Calculated properties

According to TASK, interstitial H near the interface of Al2O3 on 4H-SiC(0001) (4.8 Å into the 4H-SiC from interface 2, the C face, (000-1), of 4H-SiC against Al2O3, bonded to 1 C + 1 Si at charge +1, bonded to 3 Si at charge -1) (remark: one site in one model; the same calculation in HSE06 missed its lab check) has a +1/-1 trap level above the valence band edge of 4H-SiC of 1.44 eV.